First-principles data

r²SCAN gives an ordered alloy with O substituting for 1 of 16 Ge atoms in Ge [Fd3̄m] ([111] tensile test of neutral orthorhombic Imm2 Ge₁₅O, all but the axial stress relaxed) (remark: the cell distorts with no load, and only one orientation of that was followed) a length of the most stretched Ge–Ge bond at 12.5% tensile strain of 2.723 Å, a length of the most stretched Ge–Ge bond at 15% tensile strain of 2.798 Å, a length of the most stretched Ge–Ge bond at 17.5% tensile strain of 2.894 Å, a length of the most stretched Ge–Ge bond at 20% tensile strain of 3.013 Å and a length of the most stretched Ge–Ge bond at 22.5% tensile strain of 3.225 Å.